Computed values

At the PW91 level, Zr$_3$HfSi$_4$S$_4$ in I4mm (remark: doubtful: it includes the strain energy of another functional's geometry) shows a formation energy from the elements of -1.20 eV/atom.

According to DFT (LDA), a neutral vacant nitrogen site (next to 3 Ga and 1 In) in Ga$_4$InN$_5$ in I$\bar{4}$ (30-atom simulation cell, with respect to the elemental phases) (remark: doubtful: it includes the strain energy of another functional's geometry) has a formation energy of 3.55 eV.

According to HSEsol, the AlGa$_2$As$_2$Sb(010) surface in Imm2 (6.2-Å-thick slab) has a computed minimum vertical band gap of 1.053 eV.

According to DFT-PBEsol, C40 tantalum digermanide has an average DOS within approximately ±0.4 eV of the Fermi level of 0.328 states/eV per atom.